a dielectric-dependent hybrid with spin–orbit coupling predicts that La0.5Y0.5ScO3/LaGaO3 on La0.5Y0.5ScO3(001) has a hole barrier from the first layer into the second of -0.027 eV, a calculated first layer's gap of 6.313 eV and a calculated second layer's gap of 5.439 eV.
r2SCAN with HSE06 band edges gives crystalline IrW deposited on a-HfSiO4, with 2 interfacial O atoms per nm² (remark: a learned potential made the glass; doubtful) a hole barrier of 3.991 eV.
r2SCAN with hybrid band edges gives the 4H-SiC–a-Be0.6Ga0.4O1.2 interface (remark: a learned potential made the glass) a hole barrier of 2.822 eV.
r2SCAN+rVV10 gives η′-Cu6Sn5 (100) deposited on cubic MgTe2 (110) a shortest distance across of 2.56 Å and an interface dipole of 0.07 eV.